DFT results

r²SCAN gives B12Hf2Sc3Ta [P6/mmm] a net moment of 0.00 μB per atom.

r2SCAN+U gives Cu3O6V [Cmc21] a lowest optical vibration of 47 cm⁻¹.